Computed values

When gaseous BF(NH2) (name: amidofluoroboron) is calculated with binary-encounter-Bethe (BEB) theory on Hartree-Fock orbitals with an ωB97M-V threshold (remark: this method missed its lab check), the σ_max (total electron-impact ionization) is 5.05 Å².
When the complexation equilibrium [Al(C2H4NO2)2(H2O)2]⁺ + C2H4NO2⁻ ⇄ [Al(C2H4NO2)3] + 2 H2O in water (ligand, in any protonation state: glycinate) is calculated with PBE0-D3(BJ)/SMD//B3LYP-D4 with no outer waters (remark: the same calculation in ωB97M-V/SMD missed its lab check; the method's mean absolute error on like measurements is 10.0 log units), the common logarithm of the equilibrium binding constant at 25 °C is 15.8.
When a single Si adatom on uncoated InP(110) is calculated with HSE06+D3(BJ)//r²SCAN+rVV10 (remark: not checked against measurements; the adatom is metastable, as it's lower once it enters or rearranges the surface), the E_ads (vs. isolated atom, negative = bound) is -2.902 eV.
When the magnesium–nitrogen complex (MgSi–NO) in α-quartz SiO2 (space group P3_221) (most favourable atomic arrangement for each defect charge) is calculated with HSE (remark: the supercell may bias an open shell's anisotropy; it may have changed its form; not checked against measurements), the strain-induced shift in formation energy under +2% in-plane biaxial strain on (001), charge state q = 0 is 318 meV.
When a lone Pd ad-atom on Ti(0001) is calculated with GGA-PBEsol (remark: the same calculation in r2SCAN+rVV10 missed its lab check on barriers; the program warned about an electronic state), the ΔE_hop, easy direction is 0.218 eV.
When the reaction AlH(CH3)2* → AlH(CH3)* + CH3* on Al/Ir-terminated IrAl(110) precovered with 7.8 Cl per nm² (1.02 nm² cell) is calculated with optB88-vdW//rev-vdW-DF2 (remark: the same calculation in rev-vdW-DF2 missed its lab check on clean surfaces' barriers; an adsorbed state may be short-lived; it may split as it lands; the saddle has no imaginary mode on a rigid slab; the surface itself rearranges; the layer rearranges into a higher form than its reference, and a lower one may exist; the barrier may be too low, as DFT didn't follow the whole path), the intrinsic activation energy of the surface step, from the adsorbed reactant is 0.79 eV.
When gas-phase Pt(OH)(hfac) → Pt(OH) + hfac (hfac: hexafluoroacetylacetonato) is calculated with B2GP-PLYP-D3(BJ)//ωB97X-D3(BJ) (remark: not checked against measurements), the bond strength (BDE, 0 K) is 3.75 eV.
We ran optB86b-vdW on an α-In2Se3-type Ga2Te3 bilayer with the fourfold sides facing outward, sliding AbBcA BaCcB → AbBcA CbAaC (sites labeled bottom to top, uppercase for anions and lowercase for cations) (remark: not checked against measurements; a layer's own planes slip at some shifts, so it may keep its form only by symmetry) and found that its a (fixed at the monolayer value) is 4.109 Å.
When CH3 adsorbed on Ru(0001) precovered with 9.8 CO per nm² (1.02 nm² cell) is calculated with optB88-vdW//rev-vdW-DF2 (remark: the same calculation in rev-vdW-DF2 missed its lab check on clean surfaces), the binding energy to the surface (negative if bound) is -1.98 eV and the shift in adsorption energy vs. the clean surface (positive if weaker) is 0.35 eV.
We ran ωB97M-V/SMD//B3LYP-D4 on the aqueous oxidation of the Si-H bond of Si(SiH3)3-H (a cluster model of silicon) by HO2⁻ (no further explicit waters, etchant at 1 mol/L, multistep oxidation) (remark: this method missed its lab check; with so few waters the separated reactants lie too high, so the etchant seems too reactive) and found that its reactant-complex free energy at 25 °C, referenced to the free reactants is 24.6 kJ mol⁻¹, its Gibbs free energy change for forming the intermediate adduct from the separated reactants at 25 °C is -8.0 kJ mol⁻¹ and its ΔG of the product complex vs. separated reactants (25 °C) is -418.8 kJ mol⁻¹.
We ran rev-vdW-DF2//r²SCAN+rVV10 on the reaction Hf* + F* + Si(CH3)3(OCH3)(g) → Hf(OCH3)* + SiF(CH3)3(g) at a top Hf atom (originally bonded to 6 F) on HfF4(-111) slab (surface unit cell of 1.78 nm²) (remark: not checked against measurements) and found that its ΔE of ligand uptake is -0.48 eV.
We ran HSE06 on r²SCAN geometries on an O atom (bonded to 1 In and 3 Ga; to 3 Ga without the defect; 3.08 Å from the defect) at an O vacancy (charge 0; the missing O was bonded to 2 In and 2 Ga; nearest metals Ga at 1.6 Å, Ga at 1.7 Å, In at 2.6 Å, In at 2.8 Å and Ga at 3.4 Å) in amorphous In-Ga oxide (In:Ga = 2:1) (remark: such values missed their lab check; a learned potential made the glass; includes a lasting rearrangement of the glass) and found that its ¹⁷O C_Q is 2.50 MHz.
We ran RPBE on r²SCAN+rVV10 geometries on single Co atom on freestanding 1T-PtS2 monolayer with two S vacancies at nearest sites on opposite faces (remark: not checked against measurements; the empty opening is metastable; assumes that the spin changes freely; leaving the opening costs more) and found that its permeation barrier across the sheet, referenced to the landing site is 0.59 eV.
We ran rev-vdW-DF2 on an ordered monolayer of the alcohol C10H5F17O (R-OH → RO* + ½ H2, R = 1H,1H,2H,2H-perfluorodecyl) on bare Ag(111) substrate (1-molecule cell, 2.78 molecules/nm²) (remark: this kind of calculation missed its lab check; such changes were mostly too negative) and found that its work function difference (coated minus uncoated) is -0.09 eV.
We ran r²SCAN+rVV10 on the band of the symmetric C-H stretch of CH3 bonded to Si (one mode per cell) at the reacting site after the step SiH3CH3(g) → SiH3* + CH3* (at the two atoms of one dimer (bare Si and bare Ge)) on Si (001) (2×1 phase, H-capped elsewhere) (2.4 nm² supercell) (remark: the product may have lower forms) and found that its harmonic normal-mode frequency is 3012 cm⁻¹, its Morse-corrected vibrational frequency is 2884 cm⁻¹ and its ω_harm (D in place of H) is 2160 cm⁻¹.
When an O atom (neighbours Ga at 1.82 Å (which has 4 O), Ga at 1.86 Å (4 O), Ga at 1.95 Å (6 O); 3.97 Å from the defect) at interstitial H (charge -1; as H on metal; nearest metals Ga at 1.5 Å, Ga at 2.5 Å, Ga at 2.8 Å, Ga at 3.2 Å and Ga at 3.4 Å) in glassy Ga2O3 is calculated with HSE06 ΔSCF on r²SCAN geometries (remark: not checked against measurements; a learned potential made the glass; usually not the lowest form at this charge; without the cell's charged background, about 0.2 eV higher per unit of positive charge), the oxygen 1s core-level binding energy minus its mean value in the film without defects is -0.56 eV.